TiRuGe (Ima2) | r²SCAN with spin–orbit coupling (remark: The undoped crystal's own electrons and holes change the coefficient by 10 μV/K or more up to 10²¹ per cm³ at 300 K, up to 10²¹ at 600 K and up to 10²¹ at 900 K, and the second set's often at heavier doping and lower temperature too. Those values, of which some even have their sign reversed, hang on the overlap, and on giving electrons and holes the same relaxation time. HSE06 gives these bands no gap) | Seebeck coefficient S of the undoped material at 300 K 1 uV/K | Seebeck coefficient S of the undoped material at 600 K -3 uV/K | Seebeck coefficient S of the undoped material at 900 K -9 uV/K
ZnNiScO4 (C2/c) | r²SCAN+U | average self-force constant of Zn 151 N/m | average self-force constant of Ni 342 N/m | average self-force constant of Sc 265 N/m | average self-force constant of O 204 N/m
MnZrP (#62) | r2SCAN | average linear thermal expansivity at T = 300 K 10.8 ppm/K | average linear CTE (300–1000 K) 12.1 ppm/K | full-QHA average linear expansion coefficient α at 300 K 11.5 ppm/K | electronic component α$_{e}$ of the coefficient of thermal expansion 0.4 ppm/K | Gruneisen constant at 300 K 1.87 | (∂P/∂T)_V at 300 K 4.7 MPa/K
Li$_{2}$PO$_{2}$N (#36), n-type carriers | HSE06 with spin–orbit coupling | maximum power factor divided by relaxation time at 300 K with a Seebeck coefficient magnitude of at least 100 μV/K 3.2 ×10¹⁰ W/(m K² s) | maximum power factor divided by relaxation time at 600 K with a Seebeck coefficient magnitude of at least 100 μV/K 8.8 ×10¹⁰ W/(m K² s)